## hcp Ir
PBEsol results
magnetic moment per atom: 0.00 Bohr magnetons per atom